Computed values

compound	symmetry	theory	distance to the next valence band [eV]
Al₂SiTe₆	C2/c	r²SCAN+rVV10	0.01